DFT results

| formula | space group | system | theory | result |
|---|---|---|---|---|
| delta-Pd2Al3 | P-3m1 | +2% uniaxial strain along [1-100] | PBEsol | volume 16 A^3/atom |
| VW2Si6 | Immm | - | PBEsol | computed VBM–CBM gap 0.0 eV |